r2SCAN run on ZnInGaO4 (indium gallium zinc oxide) (#160), H_O center, modeled as an ordered structure, defect of charge +1 at the oxygen site surrounded by 1 Ga and 3 Zn atoms finished: distance between H and its 2 nearest Zn neighbours = 1.90 Å, H–Zn stretching force constant for the 2 nearest Zn neighbors = 0.0 eV/Å², distance between H and its 3rd closest Zn neighbor = 1.92 Å, H–Zn stretching force constant for the 3rd nearest Zn atom = -0.2 eV/Å², dNN(H–Ga) = 2.69 Å, spring constant for stretching between hydrogen and the closest gallium atom = -0.5 eV/Å²